## α-PbO2-type TiO2 with 1 Dy for Ti and 1 F for O in 8 formula units, lowest arrangement found, stress-free, space group P1
r2SCAN+rVV10 results
remark: not checked against measurements; the α-PbO2-type cell is partly reconstructed; the α-PbO2-type cell's phonons weren't tested
smallest lattice constant: 4.660 Å
second-longest unit-cell edge: 4.951 Å
longest unit-cell edge: 5.550 Å
volume per formula unit: 31.99 Å³
maximum ionic displacement relative to the ideal sites: 0.35 Å

## SnO2 crystallized in the anatase phase, sp. gr. I41/amd, zero applied stress
r2SCAN+rVV10 results
remark: not checked against measurements
smallest lattice constant: 3.995 Å
second-longest unit-cell edge: 3.995 Å
longest unit-cell edge: 10.173 Å
volume per formula unit: 40.58 Å³
maximum ionic displacement relative to the ideal sites: 0.04 Å

## anatase TiO2 with 2 La for Ti and 2 interstitial H in 8 formula units, lowest arrangement found, stress-free, space group P-1
r2SCAN+rVV10 results
remark: not checked against measurements; the anatase cell is partly reconstructed
smallest lattice constant: 3.729 Å
second-longest unit-cell edge: 3.974 Å
longest unit-cell edge: 10.916 Å
volume per formula unit: 39.64 Å³
maximum ionic displacement relative to the ideal sites: 1.31 Å

## ilmenite phase of PbHfO3, sp. gr. R-3, zero applied stress
r2SCAN+rVV10 results
remark: not checked against measurements; the ilmenite-type cell's phonons weren't tested
smallest lattice constant: 5.509 Å
second-longest unit-cell edge: 5.509 Å
longest unit-cell edge: 18.661 Å
volume per formula unit: 81.74 Å³
maximum ionic displacement relative to the ideal sites: 0.35 Å

## anatase TiO2 co-doped with 1 Er substituting for Ti and 1 interstitial H per 8 formula units, most stable of the configurations tested, unstressed, monoclinic Cm
r2SCAN+rVV10 results
remark: not checked against measurements
smallest lattice constant: 3.774 Å
second-longest unit-cell edge: 3.815 Å
longest unit-cell edge: 9.994 Å
volume per formula unit: 35.97 Å³
maximum ionic displacement relative to the ideal sites: 0.75 Å

## brookite TiO2 with 2 Al for Ti and 1 O vacancy in 8 formula units, one quasi-random cell, stress-free, space group P1
r2SCAN+rVV10 results
remark: not checked against measurements; the brookite cell's phonons weren't tested
smallest lattice constant: 5.096 Å
second-longest unit-cell edge: 5.410 Å
longest unit-cell edge: 9.106 Å
volume per formula unit: 31.37 Å³
maximum ionic displacement relative to the ideal sites: 0.35 Å

## Zn-doped anatase TiO2 with 1 Zn substituting for Ti and 1 oxygen vacancy per 8 formula units, most stable of the configurations tested, unstressed, monoclinic Cm
r2SCAN+rVV10 results
remark: not checked against measurements
smallest lattice constant: 3.700 Å
second-longest unit-cell edge: 3.869 Å
longest unit-cell edge: 9.935 Å
volume per formula unit: 35.55 Å³
maximum ionic displacement relative to the ideal sites: 1.08 Å

## defect-pyrochlore polymorph of BiAlO3, stress-free, space group Cc
r2SCAN+rVV10 results
remark: not checked against measurements; the defect-pyrochlore cell's phonons weren't tested
smallest lattice constant: 8.488 Å
second-longest unit-cell edge: 10.614 Å
longest unit-cell edge: 11.624 Å
volume per formula unit: 65.42 Å³
maximum ionic displacement relative to the ideal sites: 1.80 Å

## α-PbO2-type TiO2 supercell of 8 formula units with 1 Ti replaced by Y and another 1 by V, most stable configuration found, fully relaxed cell, P1 symmetry
r2SCAN+rVV10 results
remark: not checked against measurements; the α-PbO2-type cell is partly reconstructed; the α-PbO2-type cell's phonons weren't tested
smallest lattice constant: 4.648 Å
second-longest unit-cell edge: 4.915 Å
longest unit-cell edge: 5.542 Å
volume per formula unit: 31.65 Å³
maximum ionic displacement relative to the ideal sites: 0.41 Å

## TiO2 in the α-PbO2 structure with 3 Ti replaced by Te in a cell of 8 formula units, single SQS, zero stress, space group P1
r2SCAN+rVV10 results
remark: not checked against measurements; the α-PbO2-type cell is partly reconstructed; the α-PbO2-type cell's phonons weren't tested
smallest lattice constant: 4.895 Å
second-longest unit-cell edge: 5.450 Å
longest unit-cell edge: 5.515 Å
volume per formula unit: 36.43 Å³
maximum ionic displacement relative to the ideal sites: 1.10 Å

## brookite-phase TiO2 with 5 of the Ti sites in 8 formula units occupied by Zr, single SQS, zero stress, space group P1
r2SCAN+rVV10 results
remark: not checked against measurements; the brookite cell's phonons weren't tested
smallest lattice constant: 5.353 Å
second-longest unit-cell edge: 5.645 Å
longest unit-cell edge: 9.719 Å
volume per formula unit: 36.71 Å³
maximum ionic displacement relative to the ideal sites: 0.21 Å

## brookite-phase TiO2 with 6 of the Ti sites in 8 formula units occupied by Zr, one quasi-random cell, stress-free, space group Pc
r2SCAN+rVV10 results
remark: not checked against measurements; the brookite cell is probably only metastable; the brookite cell's phonons weren't tested
smallest lattice constant: 5.424 Å
second-longest unit-cell edge: 5.680 Å
longest unit-cell edge: 9.797 Å
volume per formula unit: 37.73 Å³
maximum ionic displacement relative to the ideal sites: 0.17 Å

## anatase TiO2 co-doped with 2 Sc on Ti and 2 Cl on O sites per 8 formula units, most stable configuration found, fully relaxed cell, P1 symmetry
r2SCAN+rVV10 results
remark: not checked against measurements
smallest lattice constant: 3.798 Å
second-longest unit-cell edge: 3.825 Å
longest unit-cell edge: 11.444 Å
volume per formula unit: 41.03 Å³
maximum ionic displacement relative to the ideal sites: 1.06 Å

## α-PbO2-type TiO2 supercell of 8 formula units with 4 Ti replaced by Ga and another 4 by Ta, lowest in energy of the arrangements tried, relaxed to σij = 0, P2/c space group
r2SCAN+rVV10 results
remark: not checked against measurements; the α-PbO2-type cell's phonons weren't tested
smallest lattice constant: 4.587 Å
second-longest unit-cell edge: 4.963 Å
longest unit-cell edge: 5.565 Å
volume per formula unit: 31.67 Å³
maximum ionic displacement relative to the ideal sites: 0.05 Å

## anatase TiO2 with 4 Ta for Ti and 1 Ti vacancy in 12 formula units, lowest arrangement found, stress-free, space group P1
r2SCAN+rVV10 results
remark: not checked against measurements
smallest lattice constant: 3.836 Å
second-longest unit-cell edge: 3.853 Å
longest unit-cell edge: 9.504 Å
volume per formula unit: 35.12 Å³
maximum ionic displacement relative to the ideal sites: 0.33 Å

## α-PbO2-type TiO2 with 2 Ga for Ti and 1 O vacancy in 12 formula units, lowest arrangement found, stress-free, space group P1
r2SCAN+rVV10 results
remark: not checked against measurements; the α-PbO2-type cell's phonons weren't tested
smallest lattice constant: 4.524 Å
second-longest unit-cell edge: 4.900 Å
longest unit-cell edge: 5.503 Å
volume per formula unit: 30.50 Å³
maximum ionic displacement relative to the ideal sites: 0.36 Å

## brookite TiO2 with 2 Al for Ti and 2 F for O in 8 formula units, lowest in energy of the arrangements tried, relaxed to σij = 0, P-1 space group
r2SCAN+rVV10 results
remark: not checked against measurements; the brookite cell's phonons weren't tested
smallest lattice constant: 5.057 Å
second-longest unit-cell edge: 5.417 Å
longest unit-cell edge: 9.098 Å
volume per formula unit: 31.13 Å³
maximum ionic displacement relative to the ideal sites: 0.18 Å

## α-PbO2-type TiO2 with 1 Ba for Ti and 1 O vacancy in 8 formula units, lowest arrangement found, stress-free, space group P1
r2SCAN+rVV10 results
remark: not checked against measurements; the α-PbO2-type cell is probably only metastable; the α-PbO2-type cell is partly reconstructed; the α-PbO2-type cell's phonons weren't tested
smallest lattice constant: 4.602 Å
second-longest unit-cell edge: 5.066 Å
longest unit-cell edge: 5.506 Å
volume per formula unit: 32.08 Å³
maximum ionic displacement relative to the ideal sites: 0.84 Å

## cell of 8 TiO2 units in the α-PbO2 structure with 2 Ti exchanged for In and 2 O for Cl, lowest in energy of the arrangements tried, relaxed to σij = 0, P-1 space group
r2SCAN+rVV10 results
remark: not checked against measurements; the α-PbO2-type cell is partly reconstructed; the α-PbO2-type cell's phonons weren't tested
smallest lattice constant: 5.013 Å
second-longest unit-cell edge: 5.107 Å
longest unit-cell edge: 5.941 Å
volume per formula unit: 36.99 Å³
maximum ionic displacement relative to the ideal sites: 0.70 Å

## anatase TiO2 with 1 Bi for Ti and 1 interstitial H in 8 formula units, lowest arrangement found, stress-free, space group P1
r2SCAN+rVV10 results
remark: not checked against measurements
smallest lattice constant: 3.757 Å
second-longest unit-cell edge: 3.758 Å
longest unit-cell edge: 10.346 Å
volume per formula unit: 36.51 Å³
maximum ionic displacement relative to the ideal sites: 0.89 Å

## cell of 8 TiO2 units in the α-PbO2 structure with 1 Ti exchanged for Zn and 2 O for F, most stable configuration found, fully relaxed cell, P1 symmetry
r2SCAN+rVV10 results
remark: not checked against measurements; the α-PbO2-type cell's phonons weren't tested
smallest lattice constant: 4.557 Å
second-longest unit-cell edge: 4.939 Å
longest unit-cell edge: 5.520 Å
volume per formula unit: 31.06 Å³
maximum ionic displacement relative to the ideal sites: 0.21 Å

## wurtzite SrO, sp. gr. P63/mmc, zero applied stress
r2SCAN+rVV10 results
remark: not checked against measurements; the wurtzite cell's phonons weren't tested
smallest lattice constant: 4.256 Å
second-longest unit-cell edge: 4.256 Å
longest unit-cell edge: 5.130 Å
volume per formula unit: 40.24 Å³
maximum ionic displacement relative to the ideal sites: 0.59 Å

## CaZrO3 in the hexagonal 4H structure, sp. gr. P31c, zero applied stress
r2SCAN+rVV10 results
remark: not checked against measurements; the 4H hexagonal cell's phonons weren't tested
smallest lattice constant: 5.657 Å
second-longest unit-cell edge: 5.657 Å
longest unit-cell edge: 10.103 Å
volume per formula unit: 69.99 Å³
maximum ionic displacement relative to the ideal sites: 1.27 Å

## anatase TiO2 co-doped with 1 Sc substituting for Ti and 1 interstitial H per 16 formula units, Pm-symmetry configuration, lowest in energy of those found, stress σ = 0
r2SCAN+rVV10 results
remark: not checked against measurements
smallest lattice constant: 3.785 Å
second-longest unit-cell edge: 3.794 Å
longest unit-cell edge: 9.590 Å
volume per formula unit: 34.43 Å³
maximum ionic displacement relative to the ideal sites: 0.47 Å